* Ru2VO6 in P42/mnm, No. 136: HSEsol density of states N(E) averaged over approximately E_F ± 0.4 eV 0.279 states/eV per atom
* Zr2V4TaMoGe4 in I4mm, on the lattice of Zr2Ti4TaMoGe4: AM05 density of states N(E) averaged over approximately E_F ± 0.4 eV 0.614 states/eV per atom
* TaW3SSe7 in P3m1, No. 156, [11-20] axis strained uniaxially by -1.5%: r2SCAN+rVV10 density of states N(E) averaged over approximately E_F ± 0.4 eV 0.200 states/eV per atom
* MgMnCoPt in P-43m, No. 215: BEEF-vdW density of states N(E) averaged over approximately E_F ± 0.4 eV 0.697 states/eV per atom, spin polarization near the Fermi level 19.97 %, largest local spin magnetic moment μ_spin 3.175 μB
* Ir8Ni3 in C2/m, No. 12, at 7.5 GPa: SOGGA11 density of states N(E) averaged over approximately E_F ± 0.4 eV 1.220 states/eV per atom
* ordered Ta0.25Nb1.75N in P3m1, No. 156: HSE06 density of states N(E) averaged over approximately E_F ± 0.4 eV 0.340 states/eV per atom
* ordered PbGe0.25Si1.75 in P3m1, No. 156, at 4 GPa: TASK (remark: doubtful: the cell's symmetry or starting geometry may have kept it from a lower structure) density of states N(E) averaged over approximately E_F ± 0.4 eV 0.360 states/eV per atom
* ordered FeS0.5Te0.125Se0.375 in I4mm, No. 107, [100] axis strained uniaxially by +2.4%: rev-vdW-DF2 density of states N(E) averaged over approximately E_F ± 0.4 eV 0.784 states/eV per atom, strain energy per atom 2.354 meV/atom, applied uniaxial stress (σ > 0 for tension) 2.001 GPa
* Ta2NbWSe8 in Pmm2, +4.5% biaxial strain in the (010) plane, other dimensions held: rev-vdW-DF2 density of states N(E) averaged over approximately E_F ± 0.4 eV 0.630 states/eV per atom, strain energy per atom 50.51 meV/atom, average of the two in-plane principal stresses (tension taken as positive) 7.710 GPa
* Ba3SrRh2O9 in P-3m1: v2-sregTM density of states N(E) averaged over approximately E_F ± 0.4 eV 0.397 states/eV per atom, spin polarization near the Fermi level -74.07 %, largest local spin magnetic moment μ_spin 1.059 μB
* Ni3Ag5 in Cmmm, No. 65, nonmagnetic calculation: PBEsol (remark: doubtful) density of states N(E) averaged over approximately E_F ± 0.4 eV 1.315 states/eV per atom
* HfCoSi in Pnma, +2.4% biaxial strain in the (001) plane, other dimensions held: BLYP density of states N(E) averaged over approximately E_F ± 0.4 eV 0.701 states/eV per atom
* NbMoW2Ru4Co8 in I4mm, at 5 GPa: PBEsol density of states N(E) averaged over approximately E_F ± 0.4 eV 0.871 states/eV per atom
* NiSiP2 in Ima2, No. 46: SG4 density of states N(E) averaged over approximately E_F ± 0.4 eV 0.465 states/eV per atom
* AuAg5Sn6 in P-3m1, No. 164: LDA density of states N(E) averaged over approximately E_F ± 0.4 eV 0.340 states/eV per atom
* La3YAu4Pb4 in C2/m, No. 12, at the lattice parameters of La3YAu4Ge4: BLYP density of states N(E) averaged over approximately E_F ± 0.4 eV 0.528 states/eV per atom
* TaMo3O8 in R-3: HSE06 density of states N(E) averaged over approximately E_F ± 0.4 eV 0.172 states/eV per atom, spin polarization near the Fermi level 100 %
* Cr4Al11 in P-1, No. 2: PBEsol density of states N(E) averaged over approximately E_F ± 0.4 eV 0.573 states/eV per atom, spin polarization near the Fermi level -14.95 %, largest local spin magnetic moment μ_spin 1.451 μB
* SrPd4O8 in R-3m, No. 166: AM05 density of states N(E) averaged over approximately E_F ± 0.4 eV 0.805 states/eV per atom
* W4CoRhAl6 in P-3m1, No. 164: r2SCAN density of states N(E) averaged over approximately E_F ± 0.4 eV 0.429 states/eV per atom
* Ti2MnCdC in I4/mmm, on the lattice of Sc2MnCdC: PBEsol density of states N(E) averaged over approximately E_F ± 0.4 eV 0.966 states/eV per atom, largest local spin magnetic moment μ_spin 1.488 μB
* Sc4SbS2 in Cmcm, No. 63, ε_biax = -4.5% in the (001) plane: vdW-DF-cx density of states N(E) averaged over approximately E_F ± 0.4 eV 0.581 states/eV per atom
* ordered Sc2In0.5Al0.25Ga0.25 in Imm2, No. 44, ε_biax = +4.5% in the (100) plane: r2SCAN density of states N(E) averaged over approximately E_F ± 0.4 eV 1.074 states/eV per atom, strain energy per atom 30.30 meV/atom, average of the two in-plane principal stresses (tension taken as positive) 4.269 GPa
* Ta2Ni5Pd5 in Pmmm, No. 47, [010] axis strained uniaxially by -1%: BEEF-vdW density of states N(E) averaged over approximately E_F ± 0.4 eV 0.793 states/eV per atom, strain energy per atom 0.669 meV/atom, applied uniaxial stress (σ > 0 for tension) -1.539 GPa